{"formula": "the third transition state in the aqueous cleavage of the Si-Si bond of Si(SiH3)F2-SiH3 (a cluster model of silicon) by F⁻", "case": "6 further explicit waters, etchant at 1 mol/L, associative path; at this point: H transfer", "xc": "ωB97M-V/SMD//B3LYP-D4", "net atomic charge of the silicon centre from intrinsic atomic orbitals [e]": 1.66, "intrinsic atomic orbital (IAO) charge of the departing silicon [e]": -0.28}
{"formula": "third transition state in the aqueous cleavage of the Si-Ge bond of SiH(GeH3)(OH)-GeH3 (a cluster model of SiGe) by F⁻ with NH4⁺", "case": "3 further explicit waters, etchant at 1 mol/L, its parts already together, associative path; at this point: H transfer", "xc": "ωB97M-V/SMD//B3LYP-D4", "net atomic charge of the silicon centre from intrinsic atomic orbitals [e]": 1.30, "intrinsic atomic orbital (IAO) charge of the departing germanium [e]": -0.14}
{"formula": "second intermediate in the aqueous cleavage of the Si-Si bond of Si(OH)3-Si(GeH3)3 (a cluster model of SiGe) by F⁻", "case": "3 further explicit waters, etchant at 1 mol/L, associative path; at this point: with the bond broken and a new group on the center", "xc": "ωB97M-V/SMD//B3LYP-D4", "net atomic charge of the silicon centre from intrinsic atomic orbitals [e]": 1.99, "intrinsic atomic orbital (IAO) charge of the departing silicon [e]": -0.37, "Si–F Wiberg index for the newly created bond": 0.61}
{"formula": "second transition state of water attack on the SiGe model cluster SiH2(GeH3)-GeH3 in aqueous solution (Si–Ge cleavage pathway)", "case": "2 further explicit waters, in pure water, direct path with no adduct; at this point: 2 H transfers", "xc": "ωB97M-V/SMD//B3LYP-D4", "net atomic charge of the silicon centre from intrinsic atomic orbitals [e]": 0.88, "intrinsic atomic orbital (IAO) charge of the departing germanium [e]": -0.22}
{"formula": "second intermediate in the aqueous oxidation of the Si-Ge bond of Si(GeH3)(OH)F-GeH3 (a cluster model of SiGe) by HO2⁻", "case": "3 further explicit waters, etchant at 1 mol/L, multistep oxidation; at this point: with the bond broken and a new group on the center", "xc": "ωB97M-V/SMD//B3LYP-D4", "net atomic charge of the silicon centre from intrinsic atomic orbitals [e]": 1.61, "intrinsic atomic orbital (IAO) charge of the departing germanium [e]": -0.35}
{"formula": "second intermediate in the aqueous cleavage of the Si-Si bond of SiH3-SiH3 (a cluster model of silicon) by water", "case": "4 further explicit waters, in pure water, associative path; at this point: with the bond broken and a new group on the center", "xc": "ωB97M-V/SMD//B3LYP-D4", "net atomic charge of the silicon centre from intrinsic atomic orbitals [e]": 1.01, "intrinsic atomic orbital (IAO) charge of the departing silicon [e]": -0.16, "Si–O Wiberg index for the newly created bond": 0.73}
{"formula": "reaction intermediate for aqueous wet-etch cleavage of the Si-Ge bond in SiH(OH)2-GeH3, a cluster representing SiGe, by acid hydrolysis with H3O⁺", "case": "3 further explicit waters, etchant at 1 mol/L, direct path with no adduct; at this point: with the bond broken and a new group on the center", "xc": "ωB97M-V/SMD//B3LYP-D4", "net atomic charge of the silicon centre from intrinsic atomic orbitals [e]": 1.70, "intrinsic atomic orbital (IAO) charge of the departing germanium [e]": -0.30}
{"formula": "TS3 (aqueous Si–Ge cleavage by OH⁻, Si(OH)2F-GeH3 cluster model of SiGe)", "case": "3 further explicit waters, etchant at 1 mol/L, associative path; at this point: H transfer", "xc": "ωB97M-V/SMD//B3LYP-D4", "net atomic charge of the silicon centre from intrinsic atomic orbitals [e]": 1.95, "intrinsic atomic orbital (IAO) charge of the departing germanium [e]": -0.09}
{"formula": "intermediate in the aqueous cleavage of the Si-Si bond of Si(OH)-Si at a corner of a ten-atom cage cut from silicon and capped with H, as on a (111) face (a cluster model of silicon) by OH⁻ with N(CH3)4⁺", "case": "3 further explicit waters, etchant at 1 mol/L, its parts already together, direct path with no adduct; at this point: with the bond broken and a new group on the center", "xc": "ωB97M-V/SMD//B3LYP-D4", "net atomic charge of the silicon centre from intrinsic atomic orbitals [e]": 1.09, "intrinsic atomic orbital (IAO) charge of the departing silicon [e]": -0.31}
{"formula": "fourth intermediate in the aqueous cleavage of the Si-Ge bond of SiF3-Ge(GeH3)3 (a cluster model of SiGe) by F⁻", "case": "3 further explicit waters, etchant at 1 mol/L, associative path; at this point: with the bond broken and a new group on the center", "xc": "ωB97M-V/SMD//B3LYP-D4", "net atomic charge of the silicon centre from intrinsic atomic orbitals [e]": 2.06, "intrinsic atomic orbital (IAO) charge of the departing germanium [e]": -0.43, "Si–O Wiberg index for the newly created bond": 0.67}
{"formula": "intermediate 2 of the aqueous SiF3-Ge(GeH3)3 + HF reaction (Si-Ge bond breaking, cluster model of SiGe)", "case": "3 further explicit waters, etchant at 1 mol/L, associative path; at this point: with the bond broken and a new group on the center", "xc": "ωB97M-V/SMD//B3LYP-D4", "net atomic charge of the silicon centre from intrinsic atomic orbitals [e]": 2.17, "intrinsic atomic orbital (IAO) charge of the departing germanium [e]": -0.42}
{"formula": "third transition state in the aqueous cleavage of the Si-Si bond of Si(OH)3-Si(OH)3 (a cluster model of silicon) by OH⁻", "case": "3 further explicit waters, etchant at 1 mol/L, associative path; at this point: 2 H transfers", "xc": "ωB97M-V/SMD//B3LYP-D4", "net atomic charge of the silicon centre from intrinsic atomic orbitals [e]": 1.92, "intrinsic atomic orbital (IAO) charge of the departing silicon [e]": 1.18}